DFT results

Crystal, Space group, System, Theory, Remark, Result
orthorhombic ZnGaAlO4, Imma, "+2.4% biaxial strain in the (001) plane, other dimensions held", PBEsol, -, E_strain 13.79 meV atom⁻¹; mean in-plane normal stress in the tension-positive convention 9.155 GPa
KH2PO3Te, Cm, +1.2% uniaxial strain along [010], r2SCAN, -, "E_strain 0.224 meV atom⁻¹; σ (uniaxial, tension positive) 0.500 GPa"
Si6C5Ge, Cm, +0.8% uniaxial strain along [001], CHGNet 0.3.0 (machine-learned potential), -, "E_strain 0.349 meV atom⁻¹; σ (uniaxial, tension positive) 1.147 GPa"
orthorhombic RbLiTa2O6, Pmm2, +2% uniaxial strain along [100], optB88-vdW, -, "E_strain 5.092 meV atom⁻¹; σ (uniaxial, tension positive) 6.197 GPa"
monoclinic RbLiF2, C2/c, +0.8% uniaxial strain along [100], PBEsol, -, "E_strain 0.154 meV atom⁻¹; σ (uniaxial, tension positive) 0.405 GPa"
rhombohedral aluminium oxide, R3m, +1.6% uniaxial strain along [0001], rigid-ion Morse (force field), -, "E_strain 2.066 meV atom⁻¹; σ (uniaxial, tension positive) 4.746 GPa"
orthorhombic Pt4GeSi3, Pmn21, +2.4% biaxial strain in the (010) plane, SevenNet-l3i5 (machine-learned potential), -, E_strain 6.289 meV atom⁻¹; mean in-plane normal stress in the tension-positive convention 2.585 GPa
rhombohedral Ti2CO, R-3m, "+2% biaxial strain in the (11-20) plane, other dimensions held", PBEsol, doubtful, E_strain 13.07 meV atom⁻¹
Ta4WMo3N8, C2/m, +2.25% biaxial strain in the (010) plane, PET-OMat-S (machine-learned potential), -, E_strain 22.05 meV atom⁻¹; mean in-plane normal stress in the tension-positive convention 14.74 GPa
tetragonal Ag2CuAl9, P4/mmm, "+2.4% biaxial strain in the (001) plane, other dimensions held", r2SCAN, doubtful, E_strain 12.56 meV atom⁻¹
trigonal MgBe2P2, P-3m1, -2.4% uniaxial strain along [11-20], PBE, -, "E_strain 5.082 meV atom⁻¹; σ (uniaxial, tension positive) -4.634 GPa"
orthorhombic InGaPSb, Pmm2, +2.4% biaxial strain in the (100) plane, r2SCAN, -, E_strain 11.68 meV atom⁻¹; mean in-plane normal stress in the tension-positive convention 2.873 GPa
orthorhombic AlInGa6Sb6As2, Imm2, "-2.4% uniaxial strain along [010], other dimensions held", PET-OMat-S+D3(BJ) (machine-learned potential), -, "E_strain 4.988 meV atom⁻¹; σ (uniaxial, tension positive) -2.401 GPa"
tin monotelluride, -, "sheet, -0.75% uniaxial strain in its plane, at right angles to a shortest lattice vector", PBE, -, E_strain 0.337 meV atom⁻¹; 2D uniaxial stress σ (positive in tension) -0.239 N/m
cubic Ba2TiSnO6, Fm-3m, +1.6% biaxial strain in the (001) plane, PBE, -, E_strain 6.135 meV atom⁻¹; mean in-plane normal stress in the tension-positive convention 4.240 GPa
rhombohedral Ba2OS, R-3m, +2% biaxial strain in the (0001) plane, LDA, -, E_strain 5.804 meV atom⁻¹; mean in-plane normal stress in the tension-positive convention 1.903 GPa
orthorhombic aluminium tantalate, Cmc21, +6.75% shear strain between [001] and [010], r2SCAN, -, E_strain 17.90 meV atom⁻¹; tangential stress 7.028 GPa
Ge2PBr, -, "sheet, -1.2% biaxial strain in its plane", PET-OMAD-S (machine-learned potential), -, E_strain 1.839 meV atom⁻¹; mean in-plane 2D stress (positive = tensile) -1.206 N/m
MoN, P63/mmc, +1% biaxial strain in the (0001) plane, PET-OMAD-S (machine-learned potential), -, E_strain 3.524 meV atom⁻¹; mean in-plane normal stress in the tension-positive convention 5.685 GPa
Bi2S3, R-3m, -1.5% biaxial strain in the (0001) plane, PET-MAD-S 1.6+D3(BJ) (machine-learned potential), -, E_strain 3.408 meV atom⁻¹; mean in-plane normal stress in the tension-positive convention -1.392 GPa
rhombohedral PdNi, R-3m, +1.5% biaxial strain in the (0001) plane, PBEsol, doubtful: it includes the strain energy of another functional's geometry, E_strain 20.10 meV atom⁻¹
CuAu-I ordered InGaAs2, P-4m2, +3% uniaxial strain along [110], PBE+D3(BJ), -, "E_strain 4.129 meV atom⁻¹; σ (uniaxial, tension positive) 1.774 GPa"
antimony(III) sulfide, -, "sheet, +2.4% uniaxial strain along a shortest lattice vector", PET-MAD-S 1.6 (machine-learned potential), -, E_strain 2.406 meV atom⁻¹; 2D uniaxial stress σ (positive in tension) 1.224 N/m
W3MoSe4Te4, Cm, -0.8% biaxial strain in the (100) plane, MACE-MPA-0+D3(BJ) (machine-learned potential), -, E_strain 1.723 meV atom⁻¹; mean in-plane normal stress in the tension-positive convention -1.554 GPa
trigonal MgZnTe2, P3m1, +1.5% biaxial strain in the (11-20) plane, revPBE, -, E_strain 2.998 meV atom⁻¹; mean in-plane normal stress in the tension-positive convention 0.972 GPa
rhombohedral RuCo3Si4, R3, -3% uniaxial strain along [1-100], SevenNet-0 (machine-learned potential), -, "E_strain 6.461 meV atom⁻¹; σ (uniaxial, tension positive) -6.180 GPa"
Li4Cl3Br, C2/m, "+3% biaxial strain in the (001) plane, other dimensions held", MACE-MPA-0 (machine-learned potential), -, E_strain 7.121 meV atom⁻¹; mean in-plane normal stress in the tension-positive convention 1.871 GPa
cubic V6GaSi, Pm-3, -4.5% biaxial strain in the (001) plane, PET-MAD-S 1.6 (machine-learned potential), -, E_strain 46.15 meV atom⁻¹; mean in-plane normal stress in the tension-positive convention -15.50 GPa
rhombohedral Ge3Si, R3m, -0.75% biaxial strain in the (0001) plane, GFN1-xTB (tight binding), -, E_strain 1.266 meV atom⁻¹; mean in-plane normal stress in the tension-positive convention -1.145 GPa
orthorhombic CoAu2Ag, Pmm2, "+1.5% biaxial strain in the (001) plane, other dimensions held", MACE-MPA-0 (machine-learned potential), -, E_strain 6.479 meV atom⁻¹; mean in-plane normal stress in the tension-positive convention 3.981 GPa
trigonal MgZnO2, P3m1, -1% biaxial strain in the (0001) plane, PET-OMat-S (machine-learned potential), -, E_strain 1.560 meV atom⁻¹; mean in-plane normal stress in the tension-positive convention -2.038 GPa
γ-H2CdO2, -, -2% uniaxial strain along [100], LDA, -, "E_strain 0.493 meV atom⁻¹; σ (uniaxial, tension positive) -0.689 GPa"